Simulation summary

| Formula | Symmetry | System | Method | Remark | Result |
|---|---|---|---|---|---|
| InGaZnO4 in the amorphous state | - | Ga atom (bonded to 5 O at 1.86 to 2.01 Å), defect-free quenched configuration #6 | r2SCAN meta-GGA | such values missed their lab check; a learned potential made the glass | quadrupole coupling C_Q of ⁷¹Ga 13.0 MHz; field-gradient asymmetry η 0.57 |
| rutile-structured TiO2 with Ti-site Si substitution (1 in 8 f.u.) | - | C2 phase, (001) thin film with +2% in-plane biaxial strain, axes as in undistorted rutile, a ≤ b | DFT (PBEsol) | the same calculation in r2SCAN+rVV10 missed its lab check; functionals disagree on how polar it is; the cell is polar, so this may be a frozen ferroelectric's response; r2SCAN+rVV10 missed a lab check of how strain shifts anatase's soft mode; undoped rutile TiO2 comes out much too soft | soft-mode frequency along a 87 cm-1; soft-mode frequency along b 87 cm-1; soft-mode frequency along c 119 cm-1; soft-mode share of the ionic permittivity along a 0.13; soft-mode share of the ionic permittivity along b 0.13; soft-mode share of the ionic permittivity along c 0.22 |
| intermediate in the aqueous cleavage of the Si-O bond of Si(CH3)(OH)2-OSi(OH)3 (a cluster model of a low-k organosilicate) by acid hydrolysis with H3O⁺ | - | 3 further explicit waters, etchant at 1 mol/L, associative path; at this point: adduct | B3LYP-D4/C-PCM | - | Si-O distance (bond to the leaving group) 1.911 Å |
| Y3Ge4 | Cmcm, No. 63 | cell setting with a < b < c | r2SCAN meta-GGA | - | lattice constant a 4.078 Å; lattice constant b 10.669 Å; lattice constant c 14.259 Å |
| In2O3 in the amorphous state | - | O atom (bonded to 4 In; 2.75 Å from the defect) at interstitial H (charge +1; as a hydroxyl; nearest metals In at 2.5 Å, In at 2.5 Å, In at 2.7 Å, In at 2.8 Å and In at 2.9 Å) | r2SCAN meta-GGA | not checked against measurements; a learned potential made the glass; without the cell's charged background, about 0.2 eV higher per unit of positive charge; with the core hole its sign may differ | initial-state O 1s binding-energy shift (relative to its element's mean in the defect-free film) 0.14 eV; initial-state O 1s binding-energy shift (relative to the same atom without the defect) 0.02 eV |
| amorphous SiO2 of low density | - | one H2O molecule | rev-vdW-DF2 on r²SCAN+rVV10 geometries | not checked against measurements; the glass is a bond-switching model | solution energy at the lowest site (from the free gas, negative if bound, median over 5 cells) -0.46 eV |
| surface dissociation step CH2CCHCCH* + * → CHCCHCCH* + H* on Al/Co-terminated CoAl(110) | - | - | RPBE//rev-vdW-DF2 | not checked against measurements | reaction energy (each species adsorbed separately) -0.24 eV |
| gaseous ScH2 | - | name: scandium dihydride | PBE0-D3(BJ)//ωB97X-D3(BJ) | not checked against measurements | vertical ionization energy 6.88 eV; vertical electron affinity 0.71 eV; adiabatic electron affinity 0.77 eV; anion vertical detachment energy 0.81 eV |
| (Mg, Zr)-codoped w-AlN with Mg on 16.7% and Zr on 16.7% of cation sites | - | (0001)-oriented film at -3% biaxial strain, single Al32Mg8Zr8N48 special quasirandom structure | DFT (PBEsol) | not checked against measurements | static permittivity perpendicular to c (at fixed strain) 9.97; static permittivity along c (at fixed strain) 12.39 |
| the reaction SiH3Cl* → SiH2Cl* + H* on Si-terminated tetragonal MoSi2(112) precovered with 14.5 F per nm² | - | 1.24 nm² cell | optB88-vdW//rev-vdW-DF2 | the same calculation in rev-vdW-DF2 missed its lab check on clean surfaces' barriers; the layer has a lower arrangement that the search missed; the surface itself rearranges; the layer rearranges into a higher form than its reference, and a lower one may exist; may include a further rebuilding of the surface; it binds differently on the clean surface | energy of the transition state less that on the clean surface, both relative to the gas 0.97 eV |
| clean (10-10)-oriented InN surface | - | reaction Mg(C5H5)2(g) → MgC5H5* + C5H5* (dissociative adsorption; MgC5H5 goes to the N atom and C5H5 to the In atom) at two bonded surface atoms (bare In and bare N), surface cell area 1.61 nm² | rev-vdW-DF2//r²SCAN+rVV10 | not checked against measurements | reaction energy (from the separated reactants to the product) -2.40 eV |
| Ti38B25N37 in the amorphous state | - | spin polarization off, neighbour list from summed covalent radii with a 0.45 Å margin | r2SCAN meta-GGA | a learned potential made the glass | mean number of N neighbours of Ti 4.15; mean number of Ti neighbours of Ti 7.93 |
| gas-phase EI fragmentation pathway NH2OH + e⁻ → [NH2]⁺ + OH + 2e⁻ | - | parent molecule: hydroxylamine | r²SCAN-D4//ωB97X-D3(BJ) | - | thermochemical threshold energy at 0 K 13.52 eV |
| pseudomorphic W film on Rh(100) | - | - | DFT (PBEsol) | the same calculation in r2SCAN+rVV10 missed its lab check on wetting | energy per atom to add monolayer 1 from the unstrained bulk metal (negative if it wets) 0.48 eV; energy per atom to add monolayer 2 from the unstrained bulk metal 0.06 eV; energy per atom to add monolayer 3 from the unstrained bulk metal 0.48 eV; change in surface energy from the first monolayer, against the bulk metal 1.09 J/m²; binding energy per atom of the first monolayer against free atoms (positive if bound) 8.66 eV; energy per atom to bury the first monolayer under the substrate's top layer -1.16 eV |
| Ga–Xe pair (neutral atoms, isolated) | - | lowest-energy electronic solution found, head-on encounter, energy as ECM | scalar-relativistic Hartree-Fock | not checked against measurements | distance of closest approach (at 1000 eV) 0.658 Å; distance of closest approach (at 3000 eV) 0.4659 Å |
| t-Hf0.5Zr0.5O2 (P42/nmc) | - | +1% biaxial strain relative to the polar phase's (001) plane, lowest-energy orientation for this phase, one Hf16Zr16O64 SQS cell | r²SCAN+rVV10 | - | mean Bader charge of Hf 2.73 e; mean Bader charge of Zr 2.69 e; mean Bader charge of O -1.36 e |